Relaxed structures from a DFT study of S on P's site at the Ga core of the Lomer edge dislocation in GaP (F-43m)

They can include metastable forms and reference structures, such as a clean host or a free molecule. Learned potentials proposed many of the starting structures, and made any amorphous part.

The defect in the dipole's cell (Ga280P279S, charge +1), relaxed in r2SCAN:
560
Lattice="19.1433 -19.3605 -1.9294 19.1434 19.3605 1.9258 0 0 15.4207" pbc="T T T"
Ga 19.169 -17.3 -0.002
P 17.365 -15.866 -0.002
P 21.184 -15.919 -0.002
Ga 19.658 -11.772 -0.003
Ga 23.495 -11.807 -0.002
Ga 15.908 -11.667 -0.005
Ga 12.148 -11.509 -0.002
P 25.492 -10.458 -0.003
P 21.594 -10.39 -0.002
P 10.207 -10.256 0
P 14.073 -10.254 -0.006
P 17.821 -10.336 -0.002
Ga 8.278 -6.415 0.013
Ga 12.136 -6.414 0.012
Ga 15.882 -6.311 0.002
Ga 19.598 -6.223 -0.001
Ga 23.453 -6.21 -0.002
Ga 27.379 -6.128 -0.003
Ga 31.322 -6.128 -0.003
P 10.207 -5.184 0.011
P 6.451 -5.024 0.005
P 13.964 -5.024 0.005
P 17.663 -4.839 -0.001
P 21.471 -4.827 -0.002
P 25.356 -4.771 -0.003
P 33.345 -4.772 -0.003
P 29.351 -4.658 -0.003
Ga 8.996 -1.192 -0.001
Ga 11.418 -1.191 -0.001
Ga 5.32 -0.787 0.003
Ga 15.094 -0.787 0.001
Ga 1.466 -0.713 0
Ga 18.948 -0.713 -0.001
Ga 22.832 -0.67 -0.002
Ga 35.869 -0.67 -0.003
Ga 26.782 -0.577 -0.003
Ga 31.92 -0.577 -0.003
P 18.785 -18.645 1.926
Ga 21.397 -14.552 1.925
Ga 17.583 -14.505 1.924
P 23.408 -13.205 1.925
P 19.543 -13.139 1.925
P 15.835 -12.991 1.924
Ga 10.207 -8.966 1.928
Ga 14.075 -8.969 1.927
Ga 17.829 -8.998 1.926
Ga 21.602 -9 1.925
Ga 25.486 -9.027 1.925
P 8.27 -7.709 1.931
P 12.144 -7.709 1.93
P 15.951 -7.626 1.927
P 19.693 -7.591 1.926
P 23.532 -7.614 1.925
P 27.418 -7.565 1.925
Ga 10.207 -3.876 1.935
Ga 6.57 -3.711 1.932
Ga 13.844 -3.711 1.931
Ga 17.471 -3.481 1.927
Ga 21.289 -3.452 1.926
Ga 25.224 -3.374 1.925
Ga 33.477 -3.374 1.925
Ga 29.351 -3.226 1.925
P 8.449 -2.43 1.926
P 11.964 -2.431 1.926
P 4.913 -2.126 1.928
P 15.501 -2.126 1.927
P 19.288 -2.063 1.926
P 23.146 -2.032 1.926
P 35.555 -2.032 1.924
P 27.152 -1.928 1.925
P 31.549 -1.928 1.925
Ga 7.863 1.831 1.927
Ga 12.551 1.831 1.926
Ga 3.885 2.015 1.928
Ga 16.529 2.015 1.926
Ga 20.389 2.06 1.925
Ga 24.174 2.118 1.925
Ga 34.528 2.118 1.924
Ga 27.701 2.573 1.925
Ga 31.001 2.573 1.925
P 10.207 2.983 1.926
P 5.992 3.327 1.925
P 14.422 3.327 1.925
P 18.374 3.441 1.926
P 22.193 3.493 1.925
P 25.758 3.77 1.925
P 32.944 3.771 1.925
P 29.351 4.12 1.925
Ga 8.269 7.415 1.927
Ga 12.145 7.415 1.927
Ga 16.063 7.553 1.926
Ga 19.9 7.588 1.925
Ga 23.65 7.693 1.922
Ga 27.41 7.851 1.924
P 10.207 8.881 1.927
P 14.065 8.902 1.926
P 17.964 8.97 1.926
P 21.737 9.025 1.925
P 25.485 9.106 1.921
Ga 23.675 13.05 1.928
Ga 19.959 13.138 1.927
Ga 16.105 13.15 1.926
P 18.086 14.533 1.926
P 21.894 14.521 1.927
Ga 19.168 -17.299 3.853
P 17.364 -15.864 3.853
P 21.184 -15.919 3.853
Ga 19.659 -11.773 3.853
Ga 23.496 -11.807 3.852
Ga 15.912 -11.671 3.854
Ga 12.148 -11.508 3.854
P 25.493 -10.459 3.852
P 21.595 -10.39 3.852
P 10.207 -10.256 3.854
P 14.079 -10.262 3.854
P 17.823 -10.337 3.853
Ga 8.289 -6.413 3.854
Ga 12.125 -6.413 3.854
Ga 15.878 -6.309 3.854
Ga 19.597 -6.222 3.853
Ga 23.453 -6.21 3.852
Ga 27.38 -6.128 3.852
Ga 31.322 -6.128 3.852
P 10.207 -5.167 3.855
P 6.455 -5.024 3.854
P 13.959 -5.024 3.854
P 17.662 -4.839 3.853
P 21.471 -4.827 3.853
P 25.356 -4.771 3.852
P 33.345 -4.772 3.852
P 29.351 -4.658 3.852
Ga 8.997 -1.187 3.855
Ga 11.418 -1.187 3.855
Ga 5.321 -0.787 3.855
Ga 15.093 -0.786 3.854
Ga 1.465 -0.712 3.855
Ga 18.948 -0.712 3.854
Ga 22.832 -0.669 3.853
Ga 35.869 -0.669 3.852
Ga 26.782 -0.577 3.853
Ga 31.919 -0.576 3.852
P 7.425 0.514 3.855
P 12.989 0.514 3.854
P 3.517 0.668 3.855
P 16.897 0.668 3.853
P 20.772 0.715 3.853
P 24.658 0.786 3.853
P 34.044 0.787 3.852
P 28.231 1.294 3.853
P 30.471 1.294 3.853
Ga 10.207 4.451 3.854
Ga 6.154 4.711 3.854
Ga 14.26 4.712 3.854
Ga 18.161 4.808 3.853
Ga 21.975 4.854 3.852
Ga 25.658 5.092 3.852
Ga 33.043 5.093 3.851
Ga 29.351 5.367 3.852
P 8.248 5.968 3.854
P 12.166 5.968 3.854
P 16.149 6.155 3.854
P 20.015 6.221 3.853
P 23.723 6.369 3.85
P 27.418 6.572 3.852
P 31.284 6.573 3.852
Ga 10.207 10.325 3.854
Ga 14.072 10.334 3.854
Ga 17.956 10.36 3.854
Ga 21.728 10.363 3.853
Ga 25.483 10.391 3.854
P 16.025 11.746 3.854
P 23.607 11.735 3.854
P 12.14 11.796 3.854
P 19.864 11.769 3.854
Ga 18.269 15.908 3.854
Ga 22.087 15.879 3.855
P 20.27 17.298 3.854
P 18.786 -18.645 5.781
Ga 21.397 -14.552 5.781
Ga 17.583 -14.505 5.782
P 23.407 -13.203 5.78
P 19.543 -13.139 5.781
P 15.835 -12.991 5.784
Ga 10.207 -8.966 5.78
Ga 14.075 -8.969 5.78
Ga 17.829 -8.998 5.78
Ga 21.602 -9 5.78
Ga 25.486 -9.027 5.78
P 8.27 -7.71 5.778
P 12.144 -7.709 5.778
P 15.951 -7.626 5.78
P 19.693 -7.591 5.78
P 23.532 -7.614 5.78
P 27.418 -7.565 5.78
Ga 10.207 -3.876 5.775
Ga 6.57 -3.711 5.776
Ga 13.844 -3.711 5.776
Ga 17.471 -3.481 5.78
Ga 21.289 -3.452 5.78
Ga 25.224 -3.374 5.78
Ga 33.477 -3.374 5.78
Ga 29.351 -3.226 5.78
P 8.449 -2.431 5.783
P 11.965 -2.431 5.783
P 4.913 -2.126 5.781
P 15.501 -2.126 5.78
P 19.288 -2.063 5.781
P 23.146 -2.032 5.78
P 35.555 -2.032 5.779
P 27.152 -1.928 5.78
P 31.549 -1.928 5.78
Ga 7.863 1.831 5.783
Ga 12.552 1.831 5.782
Ga 3.885 2.015 5.782
Ga 16.529 2.015 5.781
Ga 20.39 2.062 5.781
Ga 24.174 2.119 5.78
Ga 34.527 2.12 5.779
Ga 27.701 2.575 5.78
Ga 31.001 2.575 5.78
P 10.207 2.983 5.782
P 5.992 3.327 5.784
P 14.422 3.327 5.783
P 18.374 3.442 5.781
P 22.194 3.496 5.781
P 25.758 3.772 5.78
P 32.944 3.773 5.779
P 29.351 4.122 5.78
Ga 8.27 7.415 5.782
Ga 12.145 7.415 5.781
Ga 16.062 7.553 5.781
Ga 19.899 7.587 5.781
Ga 23.646 7.689 5.78
Ga 27.41 7.852 5.78
P 10.207 8.881 5.782
P 14.065 8.902 5.781
P 17.962 8.97 5.781
P 21.735 9.023 5.78
P 25.479 9.098 5.78
Ga 19.96 13.138 5.781
Ga 23.679 13.052 5.78
Ga 16.105 13.15 5.782
P 18.086 14.533 5.781
P 21.895 14.521 5.781
Ga 19.169 -17.3 7.709
P 17.364 -15.866 7.709
P 21.184 -15.919 7.708
Ga 19.658 -11.772 7.709
Ga 23.495 -11.806 7.708
Ga 15.908 -11.667 7.712
Ga 12.148 -11.509 7.71
P 25.492 -10.458 7.708
P 21.594 -10.389 7.708
P 10.207 -10.256 7.708
P 14.073 -10.255 7.713
P 17.821 -10.336 7.709
Ga 8.278 -6.415 7.697
Ga 12.136 -6.415 7.697
Ga 15.882 -6.311 7.706
Ga 19.598 -6.223 7.707
Ga 23.453 -6.21 7.707
Ga 27.379 -6.128 7.707
Ga 31.322 -6.128 7.707
P 10.207 -5.185 7.698
P 6.451 -5.024 7.703
P 13.964 -5.024 7.703
P 17.662 -4.839 7.707
P 21.471 -4.827 7.708
P 25.356 -4.772 7.708
P 33.345 -4.772 7.707
P 29.351 -4.658 7.707
Ga 8.996 -1.191 7.71
Ga 11.418 -1.191 7.71
Ga 5.319 -0.786 7.707
Ga 15.094 -0.786 7.706
Ga 1.465 -0.712 7.709
Ga 18.949 -0.713 7.708
Ga 22.832 -0.67 7.708
Ga 35.869 -0.669 7.707
Ga 26.782 -0.577 7.708
Ga 31.919 -0.576 7.707
P 7.426 0.511 7.714
P 12.988 0.511 7.713
P 3.517 0.669 7.71
P 16.897 0.668 7.708
P 20.772 0.715 7.708
P 24.657 0.786 7.708
P 34.044 0.787 7.707
P 28.231 1.294 7.707
P 30.471 1.295 7.707
Ga 10.207 4.453 7.709
Ga 6.153 4.715 7.709
Ga 14.261 4.714 7.709
Ga 18.161 4.808 7.709
Ga 21.975 4.854 7.71
Ga 25.658 5.092 7.708
Ga 33.043 5.093 7.708
Ga 29.351 5.366 7.708
P 8.248 5.969 7.71
P 12.166 5.969 7.709
P 16.15 6.157 7.709
P 20.015 6.221 7.709
P 23.723 6.369 7.71
P 27.418 6.572 7.708
P 31.283 6.573 7.707
Ga 10.207 10.325 7.709
Ga 14.072 10.334 7.709
Ga 17.956 10.36 7.709
Ga 21.729 10.363 7.707
Ga 25.483 10.391 7.707
P 16.025 11.746 7.709
P 23.607 11.735 7.707
P 12.14 11.796 7.709
P 19.864 11.769 7.708
Ga 18.269 15.908 7.708
Ga 22.086 15.879 7.707
P 20.269 17.298 7.708
P 18.786 -18.645 9.636
Ga 21.397 -14.552 9.636
Ga 17.584 -14.507 9.636
P 23.407 -13.203 9.635
P 19.543 -13.139 9.636
P 15.835 -12.993 9.637
Ga 10.207 -8.979 9.639
Ga 14.071 -8.964 9.642
Ga 17.827 -8.998 9.637
Ga 21.601 -9 9.636
Ga 25.485 -9.026 9.635
P 8.285 -7.698 9.632
P 12.128 -7.698 9.632
P 15.948 -7.623 9.636
P 19.691 -7.59 9.636
P 23.531 -7.614 9.635
P 27.417 -7.565 9.635
Ga 10.206 -3.841 9.557
Ga 6.558 -3.713 9.623
Ga 13.855 -3.714 9.623
Ga 17.472 -3.482 9.634
Ga 21.288 -3.453 9.635
Ga 25.224 -3.374 9.635
Ga 33.477 -3.374 9.635
Ga 29.351 -3.226 9.635
P 4.91 -2.123 9.636
P 15.503 -2.123 9.635
P 19.288 -2.063 9.636
P 23.145 -2.032 9.635
P 35.555 -2.032 9.634
P 27.152 -1.928 9.635
P 31.549 -1.928 9.635
Ga 7.862 1.837 9.636
Ga 12.552 1.837 9.636
Ga 3.885 2.015 9.637
Ga 16.529 2.015 9.636
Ga 20.389 2.06 9.636
Ga 24.174 2.118 9.636
Ga 34.528 2.119 9.634
Ga 27.701 2.573 9.635
Ga 31.001 2.573 9.635
P 10.207 2.986 9.637
P 5.991 3.33 9.637
P 14.423 3.33 9.637
P 18.374 3.441 9.636
P 22.193 3.493 9.636
P 25.758 3.77 9.635
P 32.944 3.771 9.634
P 29.351 4.12 9.635
Ga 8.269 7.416 9.637
Ga 12.145 7.416 9.637
Ga 16.063 7.554 9.636
Ga 19.9 7.588 9.636
Ga 23.649 7.693 9.638
Ga 27.41 7.851 9.636
P 10.207 8.881 9.637
P 14.065 8.902 9.637
P 17.964 8.97 9.637
P 21.737 9.025 9.636
P 25.484 9.105 9.639
Ga 23.675 13.05 9.632
Ga 19.959 13.138 9.635
Ga 16.105 13.15 9.636
P 18.086 14.533 9.636
P 21.895 14.521 9.635
P 8.438 -2.434 9.652
P 11.975 -2.435 9.652
Ga 19.169 -17.3 11.564
P 17.365 -15.866 11.563
P 21.184 -15.919 11.563
Ga 19.659 -11.772 11.563
Ga 23.495 -11.806 11.563
Ga 15.911 -11.67 11.564
Ga 12.149 -11.515 11.564
P 25.492 -10.458 11.563
P 21.594 -10.389 11.563
P 10.207 -10.263 11.565
P 14.075 -10.26 11.564
P 17.821 -10.336 11.564
Ga 8.237 -6.439 11.564
Ga 12.175 -6.439 11.564
Ga 15.877 -6.313 11.564
Ga 19.594 -6.223 11.563
Ga 23.45 -6.21 11.563
Ga 27.379 -6.128 11.563
Ga 31.322 -6.128 11.563
S 10.206 -5.161 11.564
P 6.456 -5.005 11.564
P 13.958 -5.006 11.564
P 17.655 -4.838 11.563
P 21.468 -4.827 11.563
P 25.355 -4.772 11.563
P 33.347 -4.772 11.562
P 29.351 -4.658 11.563
Ga 8.998 -1.175 11.565
Ga 11.416 -1.176 11.565
Ga 5.319 -0.786 11.565
Ga 15.094 -0.786 11.564
Ga 1.465 -0.713 11.565
Ga 18.948 -0.713 11.564
Ga 22.832 -0.67 11.563
Ga 35.869 -0.67 11.562
Ga 26.782 -0.577 11.563
Ga 31.919 -0.577 11.562
P 7.423 0.518 11.565
P 12.991 0.518 11.564
P 3.517 0.668 11.565
P 16.897 0.668 11.564
P 20.771 0.715 11.563
P 24.657 0.785 11.563
P 34.044 0.786 11.562
P 28.231 1.293 11.562
P 30.471 1.293 11.562
Ga 10.207 4.455 11.565
Ga 6.153 4.715 11.565
Ga 14.261 4.715 11.564
Ga 18.161 4.808 11.564
Ga 21.974 4.853 11.564
Ga 25.657 5.09 11.563
Ga 33.044 5.09 11.562
Ga 29.351 5.364 11.562
P 8.248 5.97 11.565
P 12.166 5.969 11.565
P 16.151 6.157 11.564
P 20.015 6.221 11.564
P 23.723 6.367 11.564
P 27.418 6.569 11.562
P 31.284 6.57 11.562
Ga 10.207 10.326 11.565
Ga 14.072 10.334 11.564
Ga 17.957 10.36 11.564
Ga 21.73 10.363 11.563
Ga 25.486 10.396 11.568
P 16.027 11.746 11.564
P 23.61 11.737 11.562
P 12.14 11.796 11.564
P 19.867 11.77 11.564
Ga 18.269 15.908 11.564
Ga 22.085 15.878 11.562
P 20.269 17.298 11.564
P 18.786 -18.646 13.491
Ga 21.397 -14.552 13.491
Ga 17.584 -14.507 13.491
P 23.407 -13.203 13.491
P 19.543 -13.139 13.491
P 15.835 -12.993 13.491
Ga 10.207 -8.979 13.49
Ga 14.071 -8.964 13.486
Ga 17.827 -8.998 13.491
Ga 21.601 -9 13.491
Ga 25.485 -9.027 13.491
P 8.286 -7.697 13.497
P 12.128 -7.697 13.497
P 15.948 -7.623 13.492
P 19.691 -7.59 13.491
P 23.531 -7.614 13.491
P 27.417 -7.565 13.49
Ga 6.558 -3.714 13.506
Ga 13.856 -3.714 13.505
Ga 17.472 -3.482 13.493
Ga 21.288 -3.453 13.491
Ga 25.224 -3.374 13.49
Ga 33.477 -3.374 13.49
Ga 29.351 -3.226 13.49
P 8.437 -2.434 13.477
P 11.975 -2.435 13.478
P 4.91 -2.123 13.494
P 15.503 -2.123 13.492
P 19.287 -2.063 13.491
P 23.145 -2.032 13.491
P 35.555 -2.032 13.49
P 27.152 -1.929 13.49
P 31.549 -1.929 13.49
Ga 7.862 1.837 13.494
Ga 12.552 1.837 13.493
Ga 3.885 2.015 13.493
Ga 16.529 2.015 13.492
Ga 20.389 2.06 13.491
Ga 24.174 2.117 13.491
Ga 34.528 2.118 13.489
Ga 27.701 2.572 13.49
Ga 31.001 2.573 13.49
P 10.207 2.986 13.492
P 5.991 3.33 13.492
P 14.423 3.329 13.492
P 18.374 3.441 13.491
P 22.193 3.493 13.491
P 25.758 3.77 13.49
P 32.944 3.77 13.49
P 29.351 4.119 13.49
Ga 8.269 7.416 13.492
Ga 12.145 7.416 13.492
Ga 16.063 7.554 13.492
Ga 19.9 7.588 13.491
Ga 23.647 7.69 13.491
Ga 27.409 7.846 13.49
P 10.207 8.881 13.492
P 14.065 8.902 13.492
P 17.964 8.97 13.492
P 21.737 9.024 13.491
P 25.483 9.1 13.491
Ga 23.681 13.047 13.49
Ga 19.964 13.137 13.491
Ga 16.108 13.15 13.492
P 18.09 14.533 13.491
P 21.902 14.522 13.491
Ga 10.206 -3.841 13.571
P 7.426 0.511 15.416
P 12.987 0.511 15.416
P 3.517 0.668 15.421
P 16.897 0.668 15.419
P 20.772 0.714 15.419
P 24.657 0.785 15.419
P 34.044 0.786 15.417
P 28.231 1.293 15.418
P 30.471 1.294 15.418
Ga 10.207 4.453 15.421
Ga 6.153 4.715 15.42
Ga 14.261 4.714 15.42
Ga 18.161 4.808 15.419
Ga 21.974 4.853 15.419
Ga 25.657 5.09 15.418
Ga 33.044 5.09 15.417
Ga 29.351 5.363 15.418
P 8.248 5.969 15.42
P 12.166 5.969 15.42
P 16.15 6.157 15.419
P 20.015 6.221 15.419
P 23.723 6.367 15.418
P 27.418 6.569 15.419
P 31.284 6.569 15.418
Ga 10.207 10.326 15.42
Ga 14.072 10.334 15.42
Ga 17.957 10.36 15.419
Ga 21.73 10.363 15.418
Ga 25.487 10.396 15.413
P 16.027 11.746 15.419
P 23.61 11.738 15.419
P 12.14 11.796 15.42
P 19.867 11.77 15.419
Ga 18.269 15.908 15.42
Ga 22.085 15.878 15.421
P 20.269 17.298 15.419
